DFT results

(1 0 0) InAl₂P₂As surface in Imm2, #44, 6.0 Å thick layer by PBEsol -> mean distance to the nearest neighbour 2.395 Å, distance between the film's outermost nuclei 4.717 Å, shortest distance between two atoms 2.330 Å
InLiO in P4/mmm, (110) surface, 4.3 Å film by PBE -> mean distance to the nearest neighbour 2.127 Å, distance between the film's outermost nuclei 2.409 Å, shortest distance between two atoms 2.061 Å
(101̄0) ScInGa₂O₆ surface in P3̄m1, #164, 11.5 Å thick layer by PBEsol -> mean distance to the nearest neighbour 1.962 Å, distance between the film's outermost nuclei 10.91 Å, shortest distance between two atoms 1.815 Å
(1 1 0) HfZrN₂ surface in P4/mmm, #123, 9.1 Å thick layer by PBE -> mean distance to the nearest neighbour 2.198 Å, distance between the film's outermost nuclei 6.979 Å, shortest distance between two atoms 2.109 Å
(1 0 0) Mg₅ZnO₆ surface in C2/m, #12, 19.0 Å thick layer by PBEsol -> mean distance to the nearest neighbour 2.100 Å, distance between the film's outermost nuclei 17.00 Å, shortest distance between two atoms 2.081 Å
(1 1 0) GeNiSi surface in F4̄3m, #216, 5.9 Å thick layer by PBEsol -> mean distance to the nearest neighbour 2.363 Å, distance between the film's outermost nuclei 4.231 Å, shortest distance between two atoms 2.302 Å
WMoO₄Br₄ in Pm, #6, 2D slab, layer count 1 by rev-vdW-DF2 -> mean distance to the nearest neighbour 2.056 Å, height between the outermost atoms 4.910 Å, lattice constant a 3.878 Å, lattice constant b 7.626 Å
VReSe₂S₂, 2D slab by PBE -> mean distance to the nearest neighbour 2.398 Å, height between the outermost atoms 3.375 Å, lattice constant a 3.199 Å, lattice constant b 5.550 Å, mean distance from S to its 3 nearest neighbours 2.364 Å, mean distance from Se to its 3 nearest neighbours 2.503 Å
(1 1 0) TaCo₂Al surface in P4/mmm, #123, 9.8 Å thick layer by PBEsol -> mean distance to the nearest neighbour 2.483 Å, distance between the film's outermost nuclei 8.164 Å, shortest distance between two atoms 2.424 Å
(0 0 1) Ni₂GeSi surface in P2₁/m, #11, 11.3 Å thick layer by PBEsol -> mean distance to the nearest neighbour 2.287 Å, distance between the film's outermost nuclei 10.21 Å, shortest distance between two atoms 2.250 Å
HfNb3N4 in Imm2, (100) surface, 4.5 Å film by PBE -> mean distance to the nearest neighbour 2.045 Å, distance between the film's outermost nuclei 2.950 Å, shortest distance between two atoms 1.995 Å
Cu in Fm-3m, (311) surface, 7.5 Å film by PBEsol -> mean distance to the nearest neighbour 2.454 Å, distance between the film's outermost nuclei 6.238 Å, shortest distance between two atoms 2.441 Å
(101̄0) MnFe₂ surface in P3̄m1, #164, 10.2 Å thick layer by PBEsol -> mean distance to the nearest neighbour 2.347 Å, distance between the film's outermost nuclei 9.114 Å, shortest distance between two atoms 2.243 Å
(1 1 0) VPtNi surface in Pmmm, #47, 8.5 Å thick layer by PBEsol -> mean distance to the nearest neighbour 2.482 Å, distance between the film's outermost nuclei 6.424 Å, shortest distance between two atoms 2.405 Å
TiWO5 in Pmn21, (100) surface, 3.8 Å film by PBE -> mean distance to the nearest neighbour 1.779 Å, distance between the film's outermost nuclei 3.144 Å, shortest distance between two atoms 1.716 Å
(1 0 0) HfTiO₄ surface in I4̄m2, #119, 3.9 Å thick layer by PBE -> mean distance to the nearest neighbour 1.904 Å, distance between the film's outermost nuclei 3.247 Å, shortest distance between two atoms 1.789 Å